DFT results

PSe2Y3 (space group P-3m1, no. 164) | DFT (r2SCAN) | DOS within ~0.2 eV of EF 0.399 states/eV per atom | Drude ħω_p (rms average over x, y and z) 5.169 eV | in-plane Drude plasma frequency 5.177 eV | c-axis Drude plasma frequency 5.154 eV | direction-averaged ρλ 15.02 10⁻¹⁶ Ω m² | basal-plane ρλ 15.11 10⁻¹⁶ Ω m²
Ga3BP4 (space group R3m) | DFT (r2SCAN) | min. optical phonon freq. at Γ (imag. as negative) 73.58 cm-1 | lattice thermal conductivity (κxx + κyy + κzz)/3 at 300 K 24.33 W/mK | in-plane (⊥ c) lattice thermal conductivity at 300 K 24.27 W/mK | lattice thermal conductivity parallel to c (300 K) 24.46 W/mK | isotropic average of the lattice thermal conductivity tensor at 300 K in the absence of isotopic disorder 25.41 W/mK
CoCsS2 (space group Immm, no. 71) | DFT (PBEsol) | min. optical phonon freq. at Γ (imag. as negative) 31.24 cm-1
Mo2NbTaW8 (space group P-1, no. 2) | r2SCAN+SOC (remark: doubtful: it includes the strain energy of another functional's geometry) | heat of formation -0.1 eV/atom
Pd3Si2 (space group R-3m, no. 166), +2.4% biaxial strain in the (0001) plane | hybrid DFT (HSE06) | calculated band-gap energy 0.0 eV
CaMgO6WY (space group Cm, no. 8) | r2SCAN+D3(BJ) | heat of formation -2.9 eV/atom
Ga3InP2Sb2 (space group P-4m2, no. 115), -3% biaxial strain in the (001) plane | PET-MAD-S 1.6 (machine-learned potential) (remark: without LO-TO splitting) | ω_max(Γ) 347 cm-1
AgCuGeSe4Zn (space group I-4, no. 82) | DFT (LDA) (remark: doubtful: it includes the strain energy of another functional's geometry) | heat of formation -0.3 eV/atom
Ag2AuRbS2 (space group C2/m, no. 12), -1.6% biaxial strain in the (010) plane | DFT (PBEsol) | strain energy 1.102 meV/atom | average in-plane stress (σxx + σyy)/2 (tensile > 0) -0.403 GPa
HfZr4 (space group I4/m) | DFT (PBEsol) | heat of formation 0.0 eV/atom
AlNbO4 (aluminum niobate) (space group I41md, no. 109), +0.75% shear strain between [001] and [100] | DFT (PBEsol) | strain energy 0.198 meV/atom | shear stress component 0.822 GPa
Ge2HfO8Sn (space group Cmmm, no. 65) | PET-OMAD-S (machine-learned potential) (remark: without LO-TO splitting) | ω_max(Γ) 788 cm-1